Calculated properties

amorphous ternary oxide containing indium and gallium in a mole ratio of 1 to 1, O atom (bonded to 3 In and 1 Ga; 3.77 Å from the defect) at interstitial H (charge -1; as H on metal; nearest metals Ga at 1.7 Å, In at 1.9 Å, Ga at 2.9 Å, Ga at 3.0 Å and In at 3.5 Å) by r²SCAN (remark: not checked against measurements; a learned potential made the glass; usually not the lowest form at this charge; without the cell's charged background, about 0.2 eV higher per unit of positive charge; with the core hole its sign may differ) → ΔEB(O 1s, initial state) with respect to the pristine-film O average 0.35 eV, initial-state contribution to the O 1s binding energy shift, referenced to the same atom with no defect present -0.17 eV
bixbyite indium oxide [Ia-3], Fᵢ, defect charge -1, C3 point symmetry by PBEsol at r2SCAN's lattice → mean F–In distance over 3 neighbors of the defect F atom in a 80-site cell with one k-point 2.222 angstrom
Al(CH3CH(CH2)CH3)Cl adsorbed on Al-terminated Ni2Al3(10-11) by rev-vdW-DF2 → minimum Al(ads)-Al(surf) bond distance 2.67 angstrom, shortest Cl–Al bond length between adsorbate and surface 2.35 angstrom, d(Al–C) in the adsorbate 2.00 angstrom, longest C-C bond length in the adsorbate 1.54 angstrom, d(Al–Cl) in the adsorbate 2.42 angstrom
pristine Al(111), ordered monolayer of the phosphonic acid C11H25O4P (R-PO(OH)2 → RPO3H* + ½ H2, R = 11-hydroxyundecyl), 4.15 molecules/nm², 2 per cell by rev-vdW-DF2 (remark: not checked against measurements) → substrate workfunction (WF) before SAM deposition 4.23 eV
gaseous NbF5(NMe3), name: pentafluoro(trimethylamine)niobium by G0W0@ωB97X-D3(BJ)//ωB97X-D3(BJ) (remark: not checked against measurements) → EB of occupied level 19 (numbered from the HOMO, degenerate levels grouped) 30.0 eV, EB of occupied level 20 (numbered from the HOMO, degenerate levels grouped) 35.1 eV, EB of occupied level 21 (numbered from the HOMO, degenerate levels grouped) 36.1 eV
gaseous Ir(acac)(C2H4), name: (acetylacetonato)(ethylene)iridium by binary-encounter-Bethe (BEB) theory on G0W0 levels//ωB97X-D3(BJ) (remark: not checked against measurements) → ⟨σ_ion v⟩ for Maxwellian electrons at kT_e = 2 eV 2.2e-15 m³/s, ⟨σ_ion v⟩ for Maxwellian electrons at kT_e = 3 eV 1.2e-14 m³/s, ⟨σ_ion v⟩ for Maxwellian electrons at kT_e = 5 eV 5.6e-14 m³/s, ⟨σ_ion v⟩ for Maxwellian electrons at kT_e = 10 eV 2.4e-13 m³/s
the reaction COOH* → CO* + OH* on Al/Cu-terminated η2-CuAl(001) (axes b < c < a) by harmonic transition-state theory on rev-vdW-DF2 (remark: this method missed its lab check on barriers) → base-10 logarithm of the forward reaction rate constant in s⁻¹ at 200 °C 7.2, base-10 logarithm of the forward reaction rate constant in s⁻¹ at 300 °C 8.3, base-10 logarithm of the forward reaction rate constant in s⁻¹ at 400 °C 9.0, log10 of the reverse reaction rate per site in s⁻¹ at unit coverages and 300 °C 4.7
amorphous oxide with a metal composition of In:Ga:Zn = 2:1:3, O atom (neighbours Ga at 1.91 Å (which has 4 O), Zn at 2.02 Å (4 O), Zn at 2.07 Å (4 O), In at 2.21 Å (6 O)), defect-free, melt-quenched sample 3, broadened by 1 eV, energy scale aligned to the experimental peak of ZnO by r2SCAN with a full core hole (remark: such values missed their lab check; a learned potential made the glass) → O K-edge onset energy (σ = 0.25 Mb) 532.32 eV, centre of gravity of the oxygen K-edge X-ray absorption spectrum over 528–548 eV 538.32 eV, photon energy of the 1st of 2 absorption maxima at the oxygen K edge 534.3 eV, O K-edge XAS peak position (peak 2 of 2) 536.9 eV
Bi_i in amorphous Cu₅₀Ta₅₀, initially placed in the largest voids and relaxed, averaged over sites by r²SCAN (remark: a learned potential made the glass) → electrons lost by Bi at its resting site (Bader analysis) -0.40 e, V_Bader(Bi) at the energy minimum 22.1 Å^3, magnetic moment of Bi at rest 0 Bohr magnetons, nearest-neighbor distance of Bi in the relaxed structure 2.59 angstrom
anatase TiO2 with 2 Mg for Ti and 4 Sb for Ti in 12 formula units, lowest arrangement found, stress-free, space group P-1 by DD-PBE0 on r2SCAN+rVV10 geometries (remark: not checked against measurements) → computed Eg 4.95 eV
diamond cubic silicon [Fd-3m], Siᵢ, spin magnetic moments of 1 and 0 μB in charge states +1 and 0, respectively, metastable in charge state +1 by r²SCAN (remark: one charge is never the lowest (negative U); such energies were too low in their lab check) → Eem for electron capture at q = +1 (vertical, if radiative) 0.13 eV, vertical valence-band-to-defect transition energy, initial charge +1 0.64 eV
the gas-phase dissociative electron attachment e⁻ + Mn(CF3)(CO)5 → Mn(CF3)(CO)4⁻ + CO by r2SCAN-D4//ωB97X-D3(BJ) (remark: not checked against measurements) → thermodynamic energy threshold E_thr at 0 K -1.12 eV
alpha-alumina, Si_Al-C_O complex, charge 0, spin 1/2, about C1 symmetry, nucleus: Al with 5 O at 1.87 to 2.05 Å and 1 C at 2.04 Å, 2.04 Å from the atom with the most spin by HSE (remark: the isotropic part lacks core polarization) → principal ²⁷Al hyperfine coupling of smallest magnitude 59.0 MHz, ²⁷Al principal hyperfine constant Aii (middle in magnitude) 59.1 MHz, ²⁷Al principal hyperfine constant Aii (largest in magnitude) 81.0 MHz
the reaction Rh(acac)(cod)* → Rh(acac)* + cod* on Rh(111) precovered with 0.6 acac per nm², 1.57 nm² cell, acac: acetylacetonate, cod: 1,5-cyclooctadiene by optB88-vdW//rev-vdW-DF2 (remark: the same calculation in rev-vdW-DF2 missed its lab check on clean surfaces' barriers; the clean surface's value is doubtful; DFT didn't follow the whole path) → ΔΔE_TS (covered − clean, each vs. gas phase) 0.07 eV
sinoite (disilicon dinitride oxide), P_Si-B_Si complex, charge -1, spin 1/2, about C1 symmetry, nucleus: Si with 1 O at 1.63 Å and 3 N at 1.71 to 1.73 Å, 4.65 Å from the atom with the most spin by r2SCAN on HSE06 geometries (remark: this charge is never the stable one) → Voronoi spin population of the atom 0.009 electrons
pristine Ru(0001), ordered monolayer of the sulfonic acid C10H5F17O3S (R-SO3H → RSO3* + ½ H2, R = 1H,1H,2H,2H-perfluorodecyl), 2.65 molecules/nm², 1 per cell by optB88-vdW on rev-vdW-DF2 geometries (remark: not checked against measurements; noisy by about 0.05 eV) → substrate workfunction (WF) before SAM deposition 5.33 eV
4H-SiC(0001), with one H on each top Si atom, etch step (*C)SiF3 + HF(g) + H2O(g) → *CH + H2O(g) + SiF4(g) (HF breaking the last Si-C back bond, with H2O as the proton's relay; once the site has reacted with 2 HF), 0.98 nm² cell by HSE06-D3(BJ)//r2SCAN+rVV10 (remark: r2SCAN+rVV10 missed its lab check on barriers; a barrierless path may exist; a higher saddle may lie on the way; a lower path may exist; on the hexagonally stacked one of this polytype's two terraces; the saddle covers only a later part of the step) → E(TS) − E(adsorbed reactants) 1.49 eV, barrier height relative to the separated reactants 0.78 eV
cubic gallium phosphide, Ru_Ga, net charge +1 per defect, number density 1 x 10^20/cm^3, scattering by free charge carriers excluded by HSE06 (partly with r2SCAN force constants) + T-matrix and Boltzmann transport (remark: the same calculation in r2SCAN missed its lab check on dopants that give free carriers; the defect's scattering is probably a little low; from a small supercell, whose images affect the defect strongly) → average inverse relaxation time for phonon-defect scattering at 0.5 THz 0.0024 ns⁻¹, average inverse relaxation time for phonon-defect scattering at 1 THz 0.033 ns⁻¹, average inverse relaxation time for phonon-defect scattering at 1.5 THz 0.17 ns⁻¹, average inverse relaxation time for phonon-defect scattering at 2 THz 1.1 ns⁻¹, average inverse relaxation time for phonon-defect scattering at 3 THz 15 ns⁻¹
hexagonal lanthanum oxide [P-3m1], v_O-Hf_La complex, charge 0, spin 1/2, on the O site with 4 La at a mean 2.39 Å, about Cs symmetry, nucleus: La with 7 O at 2.37 to 2.78 Å, 3.86 Å from the atom with the most spin by PBEsol on HSE06 geometries (remark: hardly checked against measurements for such a metal; this charge is never the stable one; the orbital term is left out, and may be large; the isotropic part lacks core polarization) → ¹³⁹La isotropic hyperfine coupling constant -3.33 MHz, b(¹³⁹La) (A∥ = a_iso + 2b) 2.63 MHz
wurtzite AlN [P63mc], Ti on Al's site next to interstitial H, charge -1, spin 1/2, about Cs symmetry, nucleus: Ti with 1 H at 1.73 Å and 4 N at 1.99 to 2.13 Å, part of the defect and with the most spin by HSE (remark: transition-metal guests' couplings missed their lab check; much of the isotropic part may be the PAW potential's error; the orbital term is left out, and may be large) → principal titanium-47 hyperfine parameter closest to zero 8.68 MHz, ⁴⁷Ti principal hyperfine coupling constant (intermediate in magnitude) 38.5 MHz, ⁴⁷Ti principal hyperfine coupling constant (largest in magnitude) 62.7 MHz, core spin-polarisation contribution to the ⁴⁷Ti Fermi contact term 54.1 MHz
amorphous Ga-Zn oxide (Ga:Zn = 1:1), Zn atom (bonded to 4 O; 3.84 Å from the defect) at an O vacancy holding one H (charge +1; as H on metal; the missing O was bonded to 2 Ga and 1 Zn; nearest metals Ga at 1.8 Å, Ga at 2.7 Å, Zn at 3.0 Å, Zn at 3.5 Å and Ga at 3.6 Å) by HSE06 on r2SCAN geometries (remark: such values missed their lab check; a learned potential made the glass) → ⁶⁷Zn NQCC (C_Q) 19.6 MHz
OH/H-terminated Ge(100)-(2×1), one OH and one H per dimer with the OH all on one side of the row, with 2.3 OH per nm² replaced by F, reaction OH(surface) + HF(g) → F(surface) + H2O(g), cell area 1.28 nm² by RPBE//r2SCAN+rVV10 (remark: r2SCAN+rVV10 missed its lab check on metals) → mean energy of reaction for building up this coverage from zero -0.31 eV, mean differential reaction energy over the coverage step from 1.6 per nm² to this coverage -0.29 eV
ordered In₀.₅Al₀.₅P [P-4m2], Cr_In by HSE (remark: this method missed its lab check on levels) → emission FWHM at 300 K for electron capture in charge state 0 0.27 eV
t-phase HfO₂ (space group P42/nmc) with 9.38 cation% La and 9.38 cation% V, cell and ions relaxed to zero stress, single Hf₂₆La₃V₃O₆₄ SQS cell by GGA-PBEsol (remark: the same calculation in r2SCAN+rVV10 missed its lab check; the polar phase is strongly distorted; the tetragonal cell is distorted, and is tetragonal only on average) → energy relative to the polar orthorhombic Pca2_1 phase -22.7 meV per formula unit